| compound | space group | system | method | remark | result |
|---|---|---|---|---|---|
| C$_{18}$H$_{16}$Cl$_{2}$N$_{4}$Pd | P-1 | at p = 0.5 GPa | HSE06+D3 | - | calculated minimum direct energy gap 4.235 eV |
| chalcopyrite MgGeP$_{2}$ | - | (001) biaxial strain, ε$_{∥}$ = +3%, ε$_{⊥}$ = 0 | DFT (PBEsol) | - | m$_{e}$* 0.37 m_e |
| BiCuCa | F-43m | - | r2SCAN meta-GGA | - | formation energy from the elements -0.56 eV atom⁻¹ |
| Al$_{8}$IrCu$_{3}$ | Pm-3m | - | r²SCAN+SOC | - | formation energy from the elements -0.34 eV atom⁻¹ |
| Pt$_{3}$Mg$_{2}$Si | R-3m | in the Mg$_{2}$Ni$_{3}$Si lattice | rev-vdW-DF2 | - | calculated band gap 0.00 eV |
| Cd$_{2}$Cu$_{9}$Ge | P4/mmm | - | DFT (PBEsol) | without LO-TO splitting | highest optical phonon frequency at Γ 225 1/cm |
| Be$_{5}$Cd$_{3}$S$_{4}$Se$_{4}$ | P3m1 | at p = 12 GPa | sX-LDA | - | calculated minimum direct energy gap 1.054 eV |
| SnNiRhCeSb | P4/nmm | - | PET-OMat-S (machine-learned potential) | - | elastic constant C$_{44}$ 47.83 GPa; Poisson's ratio from the Hill-averaged bulk and shear moduli 0.338; aggregate compressional wave velocity V$_{P}$ 4.108 km/s; aggregate shear-wave velocity V$_{S}$ 2.031 km/s; θ$_{D}$ from the mean sound velocity 248.5 K |
| RbNiO6I | P312 | at 4.5 GPa | revTPSS | doubtful | reciprocal of the direction-averaged inverse hole effective mass 3.737 m_e |
| RhNi6Ag | P4/mmm | - | PBEsol+DMFT | - | calculated band gap 0.00 eV |
| C$_{3}$Si | Pmma | - | r2SCAN meta-GGA | - | calculated band gap 0.74 eV |
| AlCu$_{5}$Co$_{2}$ | R-3m | uniaxial [0001] strain of +0.75% | DFT (PBEsol) | - | V/N 11.6 A^3/atom |